{"compound": "K2Na3H5", "space_group": "C2/m", "method": "PET-MAD-S 1.6 (machine-learned potential)", "arithmetic mean of the Voigt and Reuss shear moduli [GPa]": 14.10, "E_Hill [GPa]": 33.24, "polycrystalline Poisson's ratio ν (Hill average)": 0.178, "longitudinal wave speed cL in a polycrystal [km s⁻¹]": 4.937, "transverse sound velocity vt of the polycrystalline aggregate [km s⁻¹]": 3.088, "Debye temperature from elastic wave velocities [K]": 393.2}
{"compound": "MoN2", "space_group": "Fd-3m", "method": "DFT-HSE06", "calculated E_gap [eV]": 0.77}